First-principles data

orthorhombic GdBCO was studied in r2SCAN, where its V/N equals 13.4 Å³ per atom.
Within r2SCAN, Ti3P (I-4) is found to have a V/N of 15.3 Å³ per atom.